Simulation summary

Q: What does HSE give for a lithium interstitial defect in alpha-gallium nitride (at the energy minimum of the migration path) (remark: not checked against measurements)?
A: The relaxation volume in charge state +1 with the Fermi level at the valence band maximum is 5.0 Å³ and the charge-state +1 relaxation volume, Fermi level pinned to the conduction band edge is 11.1 Å³.